DFT results

When NaBH4 (Fm-3m) is measured, the formation enthalpy is -191.84 kJ/mol (single crystal, 298.15 K, solution calorimetry).
Q: What does PET-OMat-S+D3(BJ) (machine-learned potential) give for NaBH4 in P42/nmc?
A: The formation energy is -0.38 eV per atom.

Q: What does PET-OMAD-S (machine-learned potential) give for Cu₈AgPd₅In₆Sn₄ in Pm?
A: The formation energy is -0.04 eV per atom.

Task: estimate the DFT-HSE06 result for Ba₅Ga in P4/mmm (remark: doubtful: it includes the strain energy of another functional's geometry).
Answer: formation energy -0.10 eV per atom

Task: estimate the HSE06+D3(BJ) result for MoReS₂Te₂ in Cm.
Answer: formation energy -0.48 eV per atom

Task: estimate the DFT-PBEsol result for Ca3Ag2Zn7 in R-3m.
Answer: formation energy -0.25 eV per atom

Task: estimate the DFT (LDA) result for AlBP₂ in Pmn2₁ (remark: doubtful: it includes the strain energy of another functional's geometry).
Answer: formation energy -0.29 eV per atom

Q: What does DFT-r2SCAN give for Ag₈Au₂Sn₂Bi₃Sb in Fmm2?
A: The formation energy is 0.13 eV per atom.

Task: estimate the DFT-r2SCAN result for Zr2Ni2In in Cmmm.
Answer: formation energy -0.52 eV per atom

Q: What does DFT-r2SCAN give for Sr₃Ca₂Al₅Sn in P-6m2?
A: The formation energy is -0.39 eV per atom.

Task: estimate the MACE-MPA-0 (machine-learned potential) result for Ti₃Ru₂ in P4/mmm.
Answer: formation energy -0.62 eV per atom

Q: What does DFT-r2SCAN give for BaCaBiBr in R-3m?
A: The formation energy is -1.71 eV per atom.

When V2O3 (R-3c) is measured, the formation enthalpy is -1210 kJ/mol (298 K).
Task: estimate the AM05 result for karelianite (vanadium sesquioxide) (remark: doubtful: it includes the strain energy of another functional's geometry).
Answer: formation energy -2.30 eV per atom

Q: What does DFT-HSE06 give for LaZrAs in P4/nmm (remark: doubtful: it includes the strain energy of another functional's geometry)?
A: The formation energy is -1.15 eV per atom.

Q: What does PET-OMat-S (machine-learned potential) give for YNi₂CuGa₄ in R-3m?
A: The formation energy is -0.39 eV per atom.

Task: estimate the optB88-vdW result for HfZrCN in P3m1 (remark: doubtful: it includes the strain energy of another functional's geometry).
Answer: formation energy -1.39 eV per atom

Q: What does DFT-r2SCAN give for SrPb₂Te₂Se in C2/m?
A: The formation energy is -1.07 eV per atom.

Task: estimate the MACE-MPA-0 (machine-learned potential) result for Sn4Si3Ge in P3m1.
Answer: formation energy 0.11 eV per atom

Q: What does DFT-HSE06 give for La₂AsTe in R-3m (remark: doubtful: it includes the strain energy of another functional's geometry)?
A: The formation energy is -1.89 eV per atom.

Task: estimate the DFT-r2SCAN result for RhGeO₄ in Cmmm.
Answer: formation energy -1.36 eV per atom

Task: estimate the DFT (LDA) result for Cd₂HgS₂Te in I-4m2 (remark: doubtful: it includes the strain energy of another functional's geometry).
Answer: formation energy -0.38 eV per atom

Q: What does SevenNet-l3i5 (machine-learned potential) give for Cs₂OsCl₅Br in I4mm?
A: The formation energy is -1.22 eV per atom.

Q: What does DFT (LDA) give for ordered AlAs₀.₄Sb₀.₆ in Cm (remark: doubtful: it includes the strain energy of another functional's geometry)?
A: The formation energy is -0.27 eV per atom.

Task: estimate the r²SCAN+SOC result for BaAu₂SnS₄ in I222 (remark: doubtful: it includes the strain energy of another functional's geometry).
Answer: formation energy -0.89 eV per atom

Q: What does BEEF-vdW give for CSiGe₂ in Pmn2₁?
A: The formation energy is 0.34 eV per atom.

Q: What does MACE-MPA-0 (machine-learned potential) give for SnTaO₃ in C2?
A: The formation energy is -2.31 eV per atom.

Task: estimate the SevenNet-0 (machine-learned potential) result for Zn2HfO4 in Pbam.
Answer: formation energy -2.29 eV per atom

Q: What does DFT-HSE06 give for HfTi3Bi2P2 in P3m1 (remark: doubtful: it includes the strain energy of another functional's geometry)?
A: The formation energy is -0.87 eV per atom.

Task: estimate the PET-OMAD-S (machine-learned potential) result for Pb₃SSe₂ in P2₁/m.
Answer: formation energy -0.53 eV per atom

Task: estimate the optB88-vdW result for Cs₂Hg₃Sn₂S₈ in P-1.
Answer: formation energy -0.66 eV per atom

Task: estimate the SOGGA result for Li₄V₄Os₄Sn₃Pb in P-43m.
Answer: formation energy -0.10 eV per atom

Task: estimate the DFT-HSE06 result for Mg4GaSn in P4/mmm (remark: doubtful: it includes the strain energy of another functional's geometry).
Answer: formation energy -0.15 eV per atom

Task: estimate the DFT (LDA) result for LiBa₄B₃N₆ in Im-3m (remark: doubtful: it includes the strain energy of another functional's geometry).
Answer: formation energy -1.39 eV per atom